{"formula": "Sn3AuTe4", "sg": "No. 160", "case": "neutral vacant tellurium site (site 3 of 4), supercell of 32 atoms", "xc": "HSE06 hybrid DFT", "density of states within about 0.4 eV of the Fermi level [states/eV per atom]": 0.252}
{"formula": "MgVGe", "sg": "P4/nmm", "case": "neutral V vacancy, 24-atom cell", "xc": "DFT (PBEsol)", "density of states within about 0.4 eV of the Fermi level [states/eV per atom]": 0.640}
{"formula": "AgMgF4", "sg": "No. 14", "xc": "rev-vdW-DF2", "density of states within about 0.4 eV of the Fermi level [states/eV per atom]": 0.315}
{"formula": "Sc2LaNO2", "sg": "No. 164", "xc": "r²SCAN+SOC", "density of states within about 0.4 eV of the Fermi level [states/eV per atom]": 0.237}
{"formula": "NiCu3Te4", "sg": "No. 215", "case": "phosphorus-on-tellurium substitution, substituted fraction x = 1/16", "xc": "r²SCAN+SOC", "density of states within about 0.4 eV of the Fermi level [states/eV per atom]": 0.688}
{"formula": "Zn2Pt7Ca3", "sg": "No. 12", "xc": "HSE06 hybrid DFT", "density of states within about 0.4 eV of the Fermi level [states/eV per atom]": 0.384}
{"formula": "Pt12WMg3", "sg": "No. 123", "case": "neutral vacant platinum site (site 2 of 5), supercell of 32 atoms", "xc": "r2SCAN meta-GGA", "density of states within about 0.4 eV of the Fermi level [states/eV per atom]": 0.644}
{"formula": "Ru8PtRh3", "sg": "P-1", "case": "middle pair", "xc": "TM", "density of states within about 0.4 eV of the Fermi level [states/eV per atom]": 1.021}